{"formula": "InAlAg6Mg8", "sg": "#139", "xc": "PET-OMAD-S (machine-learned potential)", "elastic constant C44 [GPa]": 40.58, "Poisson's ratio (Hill average)": 0.356, "longitudinal speed of sound in a polycrystal [km/s]": 3.918, "transverse speed of sound in a polycrystal [km/s]": 1.851, "elastic Debye temperature [K]": 234.8}
{"formula": "BeCdMg4S6", "sg": "#10", "xc": "SCAN", "mean electron effective mass [m_e]": 0.33}
{"formula": "AgSeO2F", "sg": "#11", "xc": "DFT-r2SCAN", "remark": "doubtful", "hole mass (harmonic mean over directions) [m_e]": 2.421}
{"formula": "CuFe2Zr3", "sg": "#123", "xc": "SevenNet-l3i5 (machine-learned potential)", "volume [Å³/atom]": 16.8}
{"formula": "Ni2LaS4", "sg": "#88", "case": "nonmagnetic calculation", "xc": "DFT-PBEsol", "volume [Å³/atom]": 18.5}
{"formula": "Föppl-structure dilithium peroxide", "case": "+1.5% uniaxial strain parallel to [1-100]", "xc": "DFT-HSE06", "onset of strong absorption (10 per μm) [eV]": 6.987, "reflectance at 589 nm [%]": 5.532, "refractive index at 589 nm": 1.615, "extinction coefficient at 589 nm": 0.000, "refractive index at 193 nm": 1.783, "extinction coefficient at 193 nm": 0.106}
{"formula": "RhCo5Mo2", "sg": "#38", "xc": "PET-OMat-S (machine-learned potential)", "volume [Å³/atom]": 12.0}
{"formula": "Al5NiAgBa", "sg": "#15", "xc": "DFT-r2SCAN", "density of states within about 0.4 eV of the Fermi level [states/eV per atom]": 0.300, "energy relative to the Imm2 order [meV/atom]": -9.843}
{"formula": "Rb2H4AsPO8", "sg": "#5", "xc": "DFT-PBEsol", "formation energy [eV/atom]": -1.70}
{"formula": "NaFeBi2O6", "sg": "R3", "xc": "DFT-PBEsol", "net magnetic moment [μB/atom]": 0.49}
{"formula": "SbS3", "sg": "#2", "xc": "HSE06+D3(BJ)", "remark": "doubtful: it includes the strain energy of another functional's geometry", "formation energy [eV/atom]": -0.12}
{"formula": "Zn4Pd3CuBa2", "sg": "#21", "xc": "DFT-HSE06", "calculated band gap [eV]": 0.00}